Relaxed structures from a DFT study of La on Al's site next to Zr on Al's site in Al2O3 (R-3c)

They can include metastable forms and reference structures, such as a clean host or a free molecule. Learned potentials proposed many of the starting structures, and made any amorphous part.

A periodic cell (Al74LaO114Zr, charge +1), relaxed in HSE06:
190
Lattice="4.7529 10.9763 -4.3267 7.1293 -9.6043 -4.3267 -11.8822 -1.372 -4.3267" pbc="T T T"
O -0.733 -1.487 -11.899
O 1.654 0.117 -11.914
O -0.897 1.375 -11.918
Al -0.001 -0.008 -11.075
Al 0.01 -2.749 -10.577
Al -2.376 1.377 -10.579
Al 2.376 1.372 -10.573
O -4.006 -1.261 -9.756
O 0.724 -1.263 -9.763
O 5.485 1.259 -9.763
O 0.92 4.121 -9.763
O -1.643 -5.359 -9.726
O -3.827 -4.103 -9.729
O 0.921 -4.121 -9.727
O -1.639 -2.852 -9.742
O 3.102 -2.859 -9.743
O 5.481 -1.26 -9.75
O -1.456 -0.001 -9.75
O 3.29 0.003 -9.726
O -4.006 1.263 -9.73
O 0.734 1.265 -9.726
O 3.105 2.848 -9.726
O -1.651 2.86 -9.743
O -3.823 4.11 -9.721
O -1.653 5.379 -9.727
Al -4.765 -5.459 -8.877
Al 0.001 -5.487 -8.887
Al -2.381 -1.384 -8.902
Al 2.367 -1.406 -8.915
Al 7.142 -1.369 -8.902
Al -4.721 2.741 -8.873
Al -0.025 2.77 -8.915
Al 4.787 2.753 -8.915
Al -2.376 6.859 -8.887
Al -0.056 -0.017 -8.453
Al 4.795 -0.04 -8.453
Al 2.39 4.173 -8.453
Al -4.758 -8.198 -8.395
Al -2.371 -4.123 -8.417
Al 2.364 -4.133 -8.408
Al -4.731 -0.008 -8.411
Al 9.509 0.008 -8.417
Al -2.385 4.136 -8.408
Al -4.78 8.211 -8.395
O -0.928 -9.602 -7.587
O -3.103 -8.35 -7.587
O -0.738 -6.771 -7.592
O -5.491 -6.744 -7.553
O -3.298 -5.481 -7.572
O 1.449 -5.503 -7.57
O -5.488 -4.243 -7.565
O -0.726 -4.245 -7.575
O 3.997 -4.213 -7.559
O 1.644 -2.676 -7.567
O -3.077 -2.649 -7.575
O 6.401 -2.619 -7.58
O -5.553 -1.464 -7.602
O -0.932 -1.383 -7.587
O 3.825 -1.385 -7.589
O 8.586 -1.34 -7.575
O 1.574 -0.242 -7.615
O -7.389 -0.103 -7.552
O -3.093 -0.118 -7.58
O 6.416 -0.116 -7.587
O -5.401 1.513 -7.558
O -0.736 1.496 -7.59
O 4.176 1.484 -7.615
O 8.792 1.494 -7.575
O -3.271 2.762 -7.559
O 6.249 2.763 -7.567
O 1.379 2.874 -7.615
O -5.47 4.007 -7.555
O -0.764 4.031 -7.567
O 4.04 4.006 -7.59
O 8.795 4.007 -7.57
O -7.841 5.602 -7.566
O -3.114 5.614 -7.57
O 1.645 5.615 -7.587
O -5.673 6.85 -7.553
O -0.937 6.868 -7.575
O -3.119 8.141 -7.592
Al -7.127 -6.86 -6.721
Al -2.383 -6.856 -6.749
Al 2.375 -6.861 -6.721
Al -4.704 -2.788 -6.734
Al -0.018 -2.76 -6.738
Al 4.766 -2.745 -6.735
Al 9.52 -2.679 -6.734
Al -7.011 1.442 -6.694
Al -2.384 1.361 -6.735
Zr 2.376 1.372 -6.732
Al 7.152 1.365 -6.738
Al -4.754 5.49 -6.721
Al -0.005 5.512 -6.738
Al 4.747 5.5 -6.735
Al -2.369 9.608 -6.749
Al 2.376 -9.593 -6.25
Al -4.763 -5.494 -6.25
Al 0.004 -5.491 -6.253
Al -2.385 -1.384 -6.262
Al 7.144 -1.373 -6.262
Al -2.382 6.859 -6.253
Al 2.37 6.874 -6.262
Al 4.713 -5.458 -6.238
Al 2.376 -1.482 -6.238
Al -7.02 -1.379 -6.238
Al -9.556 2.843 -6.238
Al -4.707 2.764 -6.238
Al -0.096 2.8 -6.238
Al 4.848 2.8 -6.238
Al 7.123 6.811 -6.238
O -8.786 -1.437 -5.513
O -8.622 1.342 -5.513
O 3.108 -8.118 -5.4
O 0.925 -6.86 -5.417
O 5.66 -6.847 -5.398
O -1.649 -5.599 -5.423
O 3.094 -5.604 -5.394
O -8.783 -4.022 -5.398
O -4.027 -4.015 -5.415
O 0.72 -4.022 -5.403
O 5.473 -4.002 -5.398
O -6.196 -2.758 -5.399
O -1.466 -2.76 -5.43
O 3.299 -2.784 -5.387
O -4.016 -1.494 -5.402
O 0.702 -1.519 -5.434
O 5.501 -1.512 -5.423
O 3.18 -0.022 -5.411
O -1.684 0.108 -5.423
O -3.827 1.378 -5.398
O 0.767 1.373 -5.411
O 5.717 1.368 -5.434
O -6.384 2.638 -5.398
O -1.685 2.651 -5.388
O 3.181 2.766 -5.411
O -4.024 4.239 -5.394
O 0.71 4.267 -5.434
O 5.514 4.25 -5.388
O -1.467 5.504 -5.403
O 3.312 5.521 -5.423
O 5.483 6.741 -5.398
O 0.718 6.766 -5.43
O 3.09 8.341 -5.402
O 0.913 9.611 -5.415
O 7.828 -5.572 -5.348
O -6.364 0.123 -5.348
Al 4.751 -8.232 -4.561
Al -2.385 -4.106 -4.575
Al -0.086 -0.067 -4.582
Al -4.723 -0.004 -4.551
Al 4.854 -0.041 -4.582
Al 2.361 4.224 -4.582
Al 4.734 8.208 -4.551
Al 2.358 -4.142 -4.547
Al -9.506 0 -4.544
Al -2.39 4.146 -4.547
Al 2.397 -6.862 -4.081
Al -0.018 -2.759 -4.085
Al 4.743 -2.759 -4.079
Al -4.762 -2.745 -4.091
Al -7.098 1.36 -4.068
Al -2.385 1.388 -4.079
Al -0.005 5.512 -4.085
Al 4.771 5.488 -4.079
La 2.376 1.372 -3.45
O -0.932 -4.123 -3.253
O -0.868 -1.319 -3.275
O 1.668 5.527 -3.275
O 1.65 -5.408 -3.232
O 3.828 -4.126 -3.228
O -3.132 -2.87 -3.249
O 1.634 -2.939 -3.231
O -5.475 -1.263 -3.245
O 4.028 -1.251 -3.235
O 1.229 -0.41 -3.225
O -3.307 0.014 -3.239
O -5.472 1.267 -3.226
O -0.721 1.253 -3.235
O -3.112 2.864 -3.228
O 1.407 3.257 -3.225
O 3.822 4.115 -3.235
O -0.986 4.171 -3.231
Al 2.377 -1.509 -2.367
Al -2.44 -1.392 -2.407
Al -0.12 2.812 -2.368
Al -0.061 -0.092 -1.912
O 0.772 1.467 -1.186
O -1.667 -0.115 -1.073
O 0.911 -1.41 -1.021

A periodic cell (Al74LaO114Zr, net moment 1 μB), relaxed in HSE06:
190
Lattice="4.7529 10.9763 -4.3267 7.1293 -9.6043 -4.3267 -11.8822 -1.372 -4.3267" pbc="T T T"
O -0.734 -1.486 -11.898
O 1.653 0.118 -11.911
O -0.898 1.374 -11.915
Al 0.002 -0.008 -11.067
Al 0.011 -2.749 -10.578
Al -2.369 1.377 -10.576
Al 2.376 1.373 -10.558
O -4 -1.263 -9.757
O 0.724 -1.27 -9.769
O 5.491 1.262 -9.769
O 0.914 4.125 -9.769
O -1.643 -5.36 -9.725
O -3.822 -4.106 -9.729
O 0.918 -4.125 -9.73
O -1.638 -2.853 -9.74
O 3.097 -2.859 -9.745
O 5.483 -1.256 -9.749
O -1.454 -0.004 -9.749
O 3.297 0.002 -9.727
O -3.999 1.264 -9.726
O 0.729 1.26 -9.727
O -1.649 2.864 -9.745
O 3.103 2.855 -9.727
O -3.822 4.112 -9.723
O -1.656 5.384 -9.73
Al -4.761 -5.463 -8.878
Al 0.001 -5.489 -8.886
Al -2.377 -1.381 -8.901
Al 2.364 -1.398 -8.906
Al 7.137 -1.367 -8.901
Al -4.722 2.742 -8.877
Al 4.781 2.748 -8.906
Al -0.017 2.768 -8.906
Al -2.378 6.861 -8.886
Al -4.753 -8.203 -8.396
Al -2.371 -4.124 -8.416
Al 2.365 -4.138 -8.409
Al -4.735 -0.006 -8.412
Al -0.037 -0.017 -8.436
Al 4.786 -0.023 -8.436
Al 9.51 0.01 -8.416
Al -2.39 4.137 -8.41
Al 2.379 4.157 -8.436
Al -4.778 8.219 -8.396
O -0.928 -9.603 -7.584
O -3.101 -8.35 -7.585
O -0.738 -6.769 -7.588
O -5.489 -6.745 -7.555
O -3.297 -5.481 -7.572
O 1.448 -5.508 -7.571
O -5.486 -4.247 -7.565
O -0.727 -4.246 -7.574
O 4.002 -4.22 -7.562
O -3.082 -2.652 -7.575
O 1.644 -2.704 -7.562
O 6.407 -2.624 -7.58
O -5.552 -1.466 -7.604
O -0.939 -1.386 -7.585
O 3.838 -1.404 -7.607
O 8.591 -1.342 -7.575
O 1.566 -0.296 -7.605
O -3.1 -0.12 -7.58
O 6.423 -0.119 -7.585
O -5.41 1.514 -7.559
O -0.759 1.495 -7.607
O 4.226 1.505 -7.605
O 8.794 1.494 -7.574
O -3.28 2.761 -7.562
O 6.272 2.776 -7.562
O 1.336 2.909 -7.605
O -5.468 4.012 -7.556
O -0.788 4.045 -7.562
O 4.05 4.026 -7.607
O 8.799 4.009 -7.571
O -7.838 5.606 -7.565
O -3.118 5.617 -7.571
O 1.644 5.623 -7.585
O -5.672 6.852 -7.555
O -0.938 6.869 -7.574
O -3.117 8.141 -7.588
O -7.401 -0.114 -7.54
Al -7.124 -6.861 -6.72
Al -2.385 -6.858 -6.74
Al 2.372 -6.864 -6.72
Al -4.71 -2.789 -6.732
Al -0.016 -2.761 -6.736
Al 4.768 -2.747 -6.737
Al 9.524 -2.683 -6.732
Al -7.025 1.433 -6.694
Al -2.388 1.361 -6.737
Zr 2.376 1.372 -6.677
Al 7.152 1.368 -6.736
Al -4.754 5.494 -6.72
Al -0.007 5.511 -6.736
Al 4.748 5.504 -6.737
Al -2.371 9.611 -6.74
Al 2.375 -9.592 -6.251
Al -4.763 -5.495 -6.251
Al 2.378 -1.484 -6.254
Al -2.392 -1.389 -6.264
Al 7.152 -1.376 -6.264
Al -0.098 2.8 -6.255
Al 4.849 2.802 -6.254
Al 2.369 6.883 -6.264
Al 0 -5.497 -6.249
Al 4.718 -5.464 -6.241
Al -7.037 -1.38 -6.236
Al -9.546 2.829 -6.236
Al -4.715 2.763 -6.241
Al 7.126 6.818 -6.242
Al -2.384 6.865 -6.249
O -8.787 -1.448 -5.499
O -8.611 1.347 -5.499
O 3.113 -8.118 -5.403
O 0.928 -6.864 -5.418
O 5.662 -6.847 -5.397
O -1.654 -5.599 -5.422
O 3.095 -5.606 -5.396
O -8.784 -4.021 -5.397
O -4.029 -4.015 -5.413
O 0.717 -4.029 -5.399
O 5.477 -4.011 -5.4
O -6.198 -2.757 -5.398
O -1.471 -2.764 -5.431
O 3.303 -2.8 -5.396
O -4.022 -1.497 -5.402
O 0.698 -1.528 -5.424
O 5.523 -1.531 -5.418
O 3.244 -0.108 -5.421
O -1.711 0.099 -5.418
O -3.837 1.379 -5.4
O 0.661 1.361 -5.421
O 5.727 1.37 -5.424
O -6.385 2.637 -5.397
O -1.7 2.656 -5.396
O 3.224 2.864 -5.421
O -4.027 4.239 -5.396
O 0.703 4.276 -5.424
O 5.526 4.262 -5.396
O -1.472 5.51 -5.399
O 3.317 5.549 -5.418
O 0.717 6.772 -5.431
O 5.488 6.75 -5.4
O 3.09 8.348 -5.402
O 0.914 9.613 -5.413
O 7.834 -5.572 -5.346
O -6.366 0.118 -5.346
Al 4.754 -8.23 -4.559
Al -2.385 -4.111 -4.574
Al 2.358 -4.141 -4.55
Al -0.11 -0.072 -4.582
Al 4.871 -0.059 -4.582
Al -9.506 0.001 -4.557
Al -4.728 -0.005 -4.551
Al -2.39 4.145 -4.55
Al 2.369 4.248 -4.582
Al 4.736 8.213 -4.551
Al 2.401 -6.858 -4.083
Al -0.015 -2.756 -4.085
Al 4.743 -2.766 -4.082
Al -4.763 -2.745 -4.089
Al -7.105 1.358 -4.07
Al -2.391 1.392 -4.082
Al -0.004 5.508 -4.085
Al 4.776 5.491 -4.082
La 2.376 1.372 -3.635
O -0.931 -4.115 -3.253
O -0.871 -1.318 -3.277
O 1.67 5.53 -3.277
O 1.654 -5.4 -3.236
O 3.831 -4.13 -3.229
O -3.133 -2.865 -3.248
O 1.639 -2.931 -3.233
O -5.475 -1.264 -3.245
O 4.039 -1.268 -3.221
O 1.225 -0.393 -3.213
O -3.312 0.015 -3.238
O -5.474 1.267 -3.228
O -0.741 1.253 -3.222
O -3.116 2.864 -3.229
O 1.423 3.253 -3.213
O 3.831 4.132 -3.221
O -0.983 4.163 -3.233
Al 2.377 -1.492 -2.368
Al -2.438 -1.386 -2.405
Al -0.105 2.804 -2.368
Al -0.054 -0.076 -1.91
O 0.763 1.474 -1.172
O -1.666 -0.114 -1.071
O 0.909 -1.405 -1.019

A periodic cell (Al74LaO114Zr, charge -1, net moment 2 μB), relaxed in HSE06:
190
Lattice="4.7529 10.9763 -4.3267 7.1293 -9.6043 -4.3267 -11.8822 -1.372 -4.3267" pbc="T T T"
O 1.651 0.115 -11.887
O -0.908 1.37 -11.905
O -0.746 -1.499 -11.848
Al -0.004 -0.006 -11.042
Al -2.372 1.374 -10.571
Al 2.378 1.373 -10.575
Al 0.016 -2.745 -10.543
O -4.004 -1.263 -9.76
O 0.73 1.258 -9.751
O 3.113 2.864 -9.776
O 0.917 4.125 -9.777
O -1.651 -5.367 -9.729
O -3.826 -4.101 -9.72
O 0.916 -4.131 -9.718
O -1.637 -2.851 -9.716
O 3.101 -2.856 -9.742
O 0.73 -1.255 -9.722
O 5.473 -1.253 -9.743
O -1.447 0.003 -9.735
O 3.291 0 -9.738
O -4.009 1.269 -9.739
O 5.473 1.259 -9.745
O -1.64 2.864 -9.75
O -3.822 4.099 -9.726
O -1.652 5.38 -9.732
Al -4.758 -5.469 -8.878
Al -0.007 -5.492 -8.885
Al -2.373 -1.36 -8.891
Al 2.375 -1.379 -8.885
Al 7.115 -1.359 -8.893
Al -4.741 2.734 -8.887
Al 4.747 2.743 -8.908
Al 0.019 2.752 -8.928
Al -2.371 6.852 -8.876
Al -4.751 -8.216 -8.399
Al -2.368 -4.117 -8.411
Al 2.367 -4.123 -8.413
Al -4.748 -0.009 -8.421
Al 0.008 0.018 -8.396
Al 4.743 0.006 -8.412
Al 9.505 0 -8.39
Al -2.375 4.126 -8.422
Al 2.39 4.14 -8.443
Al -4.786 8.207 -8.352
O 1.461 2.796 -7.683
O -0.927 -9.609 -7.583
O -3.102 -8.351 -7.589
O -0.739 -6.766 -7.595
O -5.483 -6.747 -7.555
O -3.295 -5.478 -7.574
O 1.448 -5.506 -7.578
O -5.482 -4.243 -7.566
O -0.724 -4.245 -7.571
O 3.999 -4.217 -7.564
O 1.657 -2.653 -7.606
O -3.07 -2.642 -7.563
O 6.403 -2.621 -7.578
O -5.559 -1.464 -7.606
O 3.847 -1.404 -7.611
O 8.574 -1.341 -7.555
O -3.117 -0.113 -7.621
O 1.652 -0.11 -7.556
O 6.394 -0.107 -7.579
O -5.428 1.51 -7.57
O -0.766 1.517 -7.623
O 4.034 1.51 -7.612
O 8.783 1.491 -7.564
O 6.221 2.737 -7.581
O -3.291 2.771 -7.574
O -5.484 4.005 -7.559
O 4.055 4.033 -7.631
O 8.782 4 -7.568
O -0.734 4.052 -7.597
O -3.104 5.599 -7.566
O 1.645 5.612 -7.589
O -0.936 6.874 -7.577
O -3.117 8.122 -7.571
O -0.901 -1.358 -7.538
O -7.431 -0.131 -7.546
O -7.843 5.586 -7.544
O -5.672 6.834 -7.509
Al -2.413 1.384 -6.762
Al -7.123 -6.868 -6.731
Al -2.387 -6.861 -6.747
Al 2.368 -6.862 -6.726
Al -4.711 -2.781 -6.733
Al 0.027 -2.788 -6.722
Al 4.766 -2.75 -6.737
Al 9.514 -2.693 -6.723
Al -7.056 1.409 -6.71
Al 7.141 1.37 -6.734
Al 2.391 1.454 -6.728
Al -4.747 5.482 -6.713
Al -0.001 5.534 -6.736
Al 4.748 5.475 -6.731
Al -2.378 9.603 -6.729
Al -4.761 -5.493 -6.253
Al -2.389 -1.377 -6.256
Al 2.437 -1.38 -6.262
Al 7.144 -1.371 -6.257
Al -9.553 2.815 -6.261
Al -0.048 2.846 -6.329
Al 4.782 2.759 -6.276
Al 2.362 -9.594 -6.248
Al -0.005 -5.524 -6.248
Al 4.715 -5.463 -6.244
Al -7.042 -1.38 -6.244
Al -4.751 2.772 -6.246
Al 7.118 6.788 -6.24
Al -2.388 6.867 -6.241
Al 2.371 6.869 -6.247
O 0.937 1.601 -5.639
O 3.267 0.076 -5.549
O -1.89 0.18 -5.492
O -8.616 1.34 -5.489
O 3.157 2.78 -5.528
O 0.705 4.312 -5.451
O 3.11 -8.123 -5.402
O 0.927 -6.886 -5.424
O 5.651 -6.827 -5.369
O -1.661 -5.6 -5.428
O 3.094 -5.608 -5.398
O -8.773 -4.064 -5.372
O 0.717 -4.112 -5.382
O -4.026 -4.013 -5.414
O 5.485 -4.007 -5.403
O -6.203 -2.764 -5.403
O -1.454 -2.755 -5.407
O 3.329 -2.771 -5.405
O 0.859 -1.752 -5.437
O -8.754 -1.487 -5.435
O -4.034 -1.498 -5.402
O 5.513 -1.512 -5.418
O -6.373 0.116 -5.352
O -3.901 1.43 -5.384
O 5.725 1.377 -5.437
O -6.415 2.638 -5.411
O -1.665 2.671 -5.415
O -4.029 4.243 -5.404
O 5.498 4.228 -5.405
O -1.471 5.514 -5.406
O 3.305 5.513 -5.416
O 5.479 6.723 -5.384
O 0.71 6.787 -5.427
O 0.9 9.613 -5.403
O 7.834 -5.575 -5.35
O 3.069 8.316 -5.346
Zr 0.047 -0.009 -4.653
Al 4.749 -8.23 -4.554
Al -2.381 -4.114 -4.567
Al 2.368 -4.133 -4.56
Al -9.504 -0.017 -4.562
Al -4.734 0.007 -4.555
Al 4.841 -0.02 -4.612
Al -2.381 4.14 -4.559
Al 2.355 4.171 -4.626
Al 4.723 8.178 -4.51
Al 2.379 -6.876 -4.086
Al 4.75 -2.758 -4.093
Al -4.763 -2.737 -4.092
Al -7.118 1.355 -4.081
Al -2.414 1.396 -4.091
Al 0.005 5.51 -4.086
Al 4.752 5.467 -4.084
Al -0.001 -2.798 -4.049
La 2.308 1.304 -3.695
O 3.812 4.097 -3.254
O 1.665 5.522 -3.272
O 1.659 -5.427 -3.222
O -0.935 -4.144 -3.236
O 3.842 -4.135 -3.239
O 1.657 -2.97 -3.202
O -3.138 -2.873 -3.239
O -5.487 -1.265 -3.239
O 4.027 -1.265 -3.245
O -3.323 0.005 -3.235
O -5.49 1.263 -3.222
O -3.128 2.876 -3.236
O 1.412 3.236 -3.224
O -0.985 4.174 -3.23
O -0.85 -1.41 -3.15
O -0.829 1.314 -3.135
O 1.287 -0.464 -2.99
Al -2.447 -1.397 -2.382
Al -0.114 2.807 -2.358
Al 2.437 -1.542 -2.304
Al -0.042 -0.136 -1.823
O 0.747 1.465 -1.132
O -1.675 -0.132 -1.032
O 0.903 -1.448 -0.902

A periodic cell (Al74LaO114Zr, charge +1), relaxed in DD-r2SCAN (32.2% exact exchange):
190
Lattice="4.7188 10.8976 -4.2966 7.0782 -9.5354 -4.2966 -11.797 -1.3622 -4.2966" pbc="T T T"
O -0.729 -1.477 -11.817
O 1.641 0.115 -11.831
O -0.89 1.364 -11.836
Al -0.001 -0.009 -10.998
Al 0.009 -2.73 -10.505
Al -2.358 1.367 -10.508
Al 2.359 1.362 -10.501
O -1.631 -5.321 -9.66
O -3.801 -4.073 -9.662
O 0.913 -4.092 -9.661
O -1.627 -2.831 -9.675
O 3.08 -2.839 -9.677
O -3.976 -1.253 -9.69
O 0.719 -1.256 -9.697
O 5.442 -1.252 -9.683
O -1.446 -0.001 -9.683
O 3.265 0.004 -9.657
O -3.976 1.254 -9.663
O 0.729 1.256 -9.657
O 5.446 1.25 -9.697
O -1.639 2.838 -9.677
O 3.082 2.826 -9.657
O -3.797 4.079 -9.654
O 0.912 4.091 -9.697
O -1.642 5.341 -9.661
Al 2.349 -1.397 -8.853
Al 4.754 2.733 -8.853
Al -0.026 2.75 -8.853
Al -4.731 -5.42 -8.816
Al 0 -5.448 -8.826
Al -2.364 -1.375 -8.84
Al 7.091 -1.36 -8.84
Al -4.687 2.721 -8.812
Al -2.359 6.809 -8.826
Al -2.354 -4.094 -8.36
Al 2.346 -4.105 -8.352
Al -4.696 -0.008 -8.355
Al -0.058 -0.018 -8.395
Al 4.762 -0.041 -8.395
Al 9.44 0.008 -8.36
Al -2.369 4.106 -8.352
Al 2.372 4.145 -8.395
Al -4.724 -8.141 -8.339
Al -4.745 8.152 -8.339
O 1.558 -0.247 -7.562
O 4.153 1.473 -7.562
O 1.366 2.86 -7.562
O -0.921 -9.534 -7.535
O -3.081 -8.29 -7.535
O -5.452 -6.697 -7.501
O -0.734 -6.724 -7.539
O 1.438 -5.465 -7.519
O -3.274 -5.442 -7.521
O -5.449 -4.212 -7.514
O -0.722 -4.215 -7.524
O 3.967 -4.182 -7.507
O 1.631 -2.661 -7.515
O -3.056 -2.631 -7.523
O 6.354 -2.601 -7.528
O -5.511 -1.456 -7.55
O -0.926 -1.374 -7.535
O 3.798 -1.376 -7.537
O 8.525 -1.331 -7.523
O -7.331 -0.102 -7.501
O -3.071 -0.117 -7.528
O 6.371 -0.115 -7.535
O -5.361 1.502 -7.506
O -0.732 1.484 -7.537
O 8.729 1.482 -7.524
O -3.247 2.742 -7.507
O 6.207 2.743 -7.515
O -5.432 3.979 -7.503
O -0.761 4.003 -7.515
O 4.01 3.977 -7.537
O 8.731 3.978 -7.518
O -7.785 5.56 -7.514
O -3.093 5.573 -7.518
O 1.632 5.575 -7.535
O -5.632 6.8 -7.501
O -0.93 6.818 -7.524
O -3.097 8.083 -7.539
Al -7.077 -6.812 -6.674
Al -2.367 -6.806 -6.702
Al 2.357 -6.813 -6.674
Al -4.67 -2.77 -6.687
Al -0.019 -2.742 -6.692
Al 4.731 -2.725 -6.687
Al 9.451 -2.659 -6.687
Al -2.367 1.351 -6.687
Zr 2.359 1.362 -6.692
Al 7.101 1.355 -6.692
Al -4.72 5.451 -6.674
Al -0.006 5.473 -6.692
Al 4.712 5.46 -6.687
Al -2.352 9.539 -6.702
Al -6.958 1.431 -6.648
Al 2.359 -9.524 -6.209
Al -4.729 -5.455 -6.209
Al 0.003 -5.453 -6.211
Al 4.678 -5.419 -6.196
Al 2.357 -1.475 -6.196
Al -6.967 -1.37 -6.197
Al -2.369 -1.375 -6.22
Al 7.093 -1.364 -6.22
Al -4.674 2.744 -6.196
Al -9.488 2.824 -6.197
Al -0.097 2.782 -6.196
Al 4.816 2.779 -6.196
Al -2.365 6.81 -6.211
Al 2.353 6.825 -6.22
Al 7.072 6.761 -6.196
O -8.723 -1.427 -5.474
O -8.56 1.332 -5.474
O 3.086 -8.061 -5.364
O 0.917 -6.811 -5.38
O 5.619 -6.799 -5.361
O -1.638 -5.559 -5.386
O 3.071 -5.564 -5.358
O -8.719 -3.994 -5.361
O -3.998 -3.987 -5.378
O 0.714 -3.996 -5.366
O 5.433 -3.975 -5.362
O 3.275 -2.766 -5.351
O -6.153 -2.739 -5.363
O -1.457 -2.742 -5.393
O -3.987 -1.484 -5.365
O 0.696 -1.51 -5.397
O 5.463 -1.502 -5.386
O 3.159 -0.027 -5.375
O -1.673 0.106 -5.386
O -3.8 1.368 -5.362
O 0.756 1.363 -5.375
O 5.677 1.358 -5.397
O -6.338 2.619 -5.361
O -1.674 2.633 -5.351
O 3.161 2.75 -5.375
O -3.995 4.208 -5.358
O 0.703 4.238 -5.397
O 5.476 4.219 -5.351
O -1.459 5.465 -5.366
O 3.287 5.482 -5.386
O 0.713 6.719 -5.393
O 5.444 6.693 -5.362
O 3.068 8.281 -5.365
O 0.905 9.542 -5.378
O 7.772 -5.532 -5.312
O -6.318 0.12 -5.312
Al -0.087 -0.069 -4.551
Al 4.821 -0.041 -4.551
Al 2.343 4.195 -4.551
Al 4.717 -8.173 -4.529
Al -2.369 -4.077 -4.543
Al 2.34 -4.114 -4.515
Al -9.438 0 -4.51
Al -4.689 -0.004 -4.519
Al -2.374 4.116 -4.515
Al 4.699 8.148 -4.519
Al 2.381 -6.813 -4.055
Al -4.728 -2.726 -4.064
Al -0.019 -2.741 -4.058
Al 4.709 -2.74 -4.052
Al -2.368 1.378 -4.052
Al 4.736 5.448 -4.052
Al -0.006 5.472 -4.058
Al -7.048 1.35 -4.042
La 2.359 1.362 -3.423
O -0.865 -1.312 -3.253
O 1.655 5.491 -3.253
O 1.638 -5.371 -3.21
O -0.926 -4.094 -3.232
O 3.801 -4.097 -3.206
O 1.621 -2.92 -3.21
O -3.111 -2.849 -3.227
O -5.436 -1.255 -3.224
O 3.998 -1.242 -3.213
O 1.217 -0.413 -3.204
O -3.283 0.013 -3.217
O -0.716 1.244 -3.213
O -5.434 1.258 -3.205
O -3.09 2.842 -3.206
O 1.393 3.238 -3.204
O -0.98 4.142 -3.21
O 3.794 4.084 -3.213
Al 2.358 -1.501 -2.352
Al -2.424 -1.383 -2.39
Al -0.12 2.794 -2.352
Al -0.062 -0.093 -1.9
O 0.766 1.456 -1.177
O -1.656 -0.114 -1.066
O 0.903 -1.401 -1.015
